{"formula": "the reaction Ru(dmbd)(CO)3* + O* → Ru(dmbd)(CO)2* + CO2* on Ru(0001)", "case": "dmbd: 2,3-dimethylbutadiene", "xc": "r²SCAN+rVV10//rev-vdW-DF2", "remark": "the same calculation in rev-vdW-DF2 missed its lab check; a ligand is bound by another atom than usual; only an estimate, as no saddle converged", "activation barrier from the separately adsorbed reactants [eV]": 2.02}
{"formula": "conversion of adsorbed CCHCH2CH(O)CHC and adsorbed oxygen into adsorbed CCHCH(O)CH2CC and adsorbed OH on W(110)", "xc": "optB88-vdW//rev-vdW-DF2", "remark": "the same calculation in rev-vdW-DF2 missed its lab check", "activation barrier from the separately adsorbed reactants [eV]": 1.66}
{"formula": "reaction CoCp(CO)2* + H* → Co(CO)2* + CpH* on Si-terminated CoSi2(111)", "xc": "RPBE//rev-vdW-DF2", "remark": "DFT didn't follow the whole path", "activation barrier from the separately adsorbed reactants [eV]": 1.48}
{"formula": "reaction of adsorbed H2 with adsorbed F to give adsorbed HF and adsorbed H on the (100) surface of TiN terminated by both N and Ti", "xc": "r²SCAN+rVV10//rev-vdW-DF2", "remark": "the same calculation in rev-vdW-DF2 missed its lab check; freeing the products takes more than this barrier; DFT didn't follow the whole path; a reactant or product has no intact minimum", "activation barrier from the separately adsorbed reactants [eV]": 1.56}
{"formula": "the reaction (Cp)* + O* → cyclo[CCHCHCHCH]* + OH* on Ir(211)", "xc": "rev-vdW-DF2", "remark": "this method missed its lab check", "activation barrier from the separately adsorbed reactants [eV]": 1.74}
{"formula": "the reaction Mo(C2H5)Br3* + H* → MoBr3* + C2H6* on Mo(110)", "xc": "optB88-vdW//rev-vdW-DF2", "remark": "the same calculation in rev-vdW-DF2 missed its lab check; a reactant or product has no intact minimum; further bonds break past the saddle", "activation barrier from the separately adsorbed reactants [eV]": 1.03}
{"formula": "conversion of adsorbed CH3CHCH2 and adsorbed oxygen into adsorbed CH2CHCH2 and adsorbed OH on Cu(111)", "xc": "RPBE//rev-vdW-DF2", "remark": "a lower minimum lies just before the saddle", "activation barrier from the separately adsorbed reactants [eV]": 0.43}
{"formula": "reaction step from Al(CH3)3* and RhF6* to Al(CH3)3F* and RhF5* on the Rh(111) facet", "xc": "optB88-vdW//rev-vdW-DF2", "remark": "the same calculation in rev-vdW-DF2 missed its lab check; a lower minimum lies just before the saddle; only an estimate, as no saddle converged; further bonds break past the saddle; the top lies below the separated reactants or products", "activation barrier from the separately adsorbed reactants [eV]": -0.31}
{"formula": "conversion of adsorbed CHCHCHC and adsorbed oxygen into adsorbed CCHCHC and adsorbed OH on Ni(111)", "xc": "r²SCAN+rVV10//rev-vdW-DF2", "remark": "the same calculation in rev-vdW-DF2 missed its lab check", "activation barrier from the separately adsorbed reactants [eV]": 1.48}
{"formula": "surface reaction MoO2Cl2(ads) + H(ads) → MoO2Cl(ads) + HCl(ads) on Si-terminated hexagonal MoSi2(10-11)", "xc": "r²SCAN+rVV10//rev-vdW-DF2", "remark": "the same calculation in rev-vdW-DF2 missed its lab check; the saddle is only one stage's, and another may be higher; DFT didn't follow the whole path", "activation barrier from the separately adsorbed reactants [eV]": 1.63}
{"formula": "reaction Ti(CH3CH(CH3)O)4* + H* → Ti(CH3CH(CH3)O)3* + CH3CH(CH3)OH* on Si-terminated C54-TiSi2(111)", "xc": "rev-vdW-DF2", "remark": "this method missed its lab check; the saddle is only one stage's, and another may be higher; DFT didn't follow the whole path", "activation barrier from the separately adsorbed reactants [eV]": 1.72}
{"formula": "step in which adsorbed Al(CH3)3Br and adsorbed TaBr4 react to give adsorbed Al(CH3)2Br and adsorbed Ta(CH3)Br4 on Al-terminated Al3Ta(110)", "xc": "r²SCAN+rVV10//rev-vdW-DF2", "remark": "the same calculation in rev-vdW-DF2 missed its lab check; only an estimate, as no saddle converged; further bonds break past the saddle", "activation barrier from the separately adsorbed reactants [eV]": 1.88}
{"formula": "the reaction NH3* + I* → NH2* + HI* on Mo/N-terminated β-Mo2N(001)", "xc": "r²SCAN+rVV10//rev-vdW-DF2", "remark": "the same calculation in rev-vdW-DF2 missed its lab check; the program warned about an electronic state", "activation barrier from the separately adsorbed reactants [eV]": 2.54}
{"formula": "the reaction TiBr2* + H* → TiBr* + HBr* on Al-terminated Al3Ti(110)", "xc": "optB88-vdW//rev-vdW-DF2", "remark": "the same calculation in rev-vdW-DF2 missed its lab check", "activation barrier from the separately adsorbed reactants [eV]": 2.18}
{"formula": "reaction Ta((CH3)3CN)(N(CH3)2)(NH2)* + H* → Ta((CH3)3CN)(NH2)* + HN(CH3)2* on N-terminated ε-TaN(10-11)", "xc": "rev-vdW-DF2", "remark": "this method missed its lab check; the saddle is only one stage's, and another may be higher; a much lower path may exist; DFT didn't follow the whole path", "activation barrier from the separately adsorbed reactants [eV]": 2.05}
{"formula": "CH3CH(CH3)CH3* formation via Ru(CH3CH(CH2)CH3)F4* + H* → RuF4* + CH3CH(CH3)CH3* on the RuAl(100) surface terminated by aluminum", "xc": "RPBE//rev-vdW-DF2", "remark": "the saddle is only one stage's, and another may be higher; a much lower path may exist; DFT didn't follow the whole path", "activation barrier from the separately adsorbed reactants [eV]": 1.38}
{"formula": "the reaction Al(C2H5)3I* + ScI2* → Al(C2H5)2I* + Sc(C2H5)I2* on Al/Sc-terminated Al3Sc(111)", "xc": "r²SCAN+rVV10//rev-vdW-DF2", "remark": "the same calculation in rev-vdW-DF2 missed its lab check; the saddle is only one stage's, and another may be higher; DFT didn't follow the whole path", "activation barrier from the separately adsorbed reactants [eV]": 0.45}
{"formula": "AlH(CH3)2Cl(ads) + Ti(CH3)Cl2(ads) → Ti(CH3)2Cl2(ads) + AlH(CH3)Cl(ads) on Al-terminated γ-TiAl(110)", "xc": "r²SCAN+rVV10//rev-vdW-DF2", "remark": "the same calculation in rev-vdW-DF2 missed its lab check; a bond is so stretched that an adsorbate may be little more than its pieces; the energy of spin polarization is rev-vdW-DF2's; close to its periodic image, so may depend on the cell's size; a lower path, on which other bonds change too, may exist; the barrier may be far too high, as the path may not begin at the reactant's lowest pose; only an estimate, as no saddle converged; the slab's lower magnetic state isn't used", "activation barrier from the separately adsorbed reactants [eV]": 0.89}